We ran PBEsol on Y2ScN3 (P-3m1) and found that its bulk modulus is 182 GPa.

When the GdGa<sub>2</sub> (11-20) surface (#191) (8.4 Å thick film) is calculated with PBEsol, the work function is 4.23 eV.

When the neutral H interstitial in Fe<sub>3</sub>Ir (#123) (32-atom host supercell) is calculated with r2SCAN, the density of states within about 0.4 eV of the Fermi level is 0.425 states/eV per atom, the spin polarisation near the Fermi level is -23.26 %, the net spin moment of the cell is 75.13 μB and the largest spin moment on one atom is 2.990 μB.

When Mg<sub>2</sub>Sc<sub>2</sub>Ag<sub>3</sub> (#166) is calculated with OFR2, the density of states within about 0.2 eV of the Fermi level is 0.527 states/eV per atom.